Q: What does PBEsol on HSE06 geometries give for the (Si_Hf–Cuᵢ) defect complex in baddeleyite-type HfO₂ (charge +2, spin 1/2, about C1 symmetry, nucleus: O with 1 Si at 1.84 Å, 1 Cu at 1.91 Å and 2 Hf at 2.40 to 2.42 Å, 1.91 Å from the atom with the most spin)?
A: The isotropic ¹⁷O hyperfine coupling a is -25.1 MHz, the axial ¹⁷O hyperfine coupling b (A∥ = a + 2b) is -21.9 MHz, the quadrupole coupling eQVzz/h of ¹⁷O is 4.97 MHz and the net spin on the atom (in its Voronoi cell) is 0.130 electrons.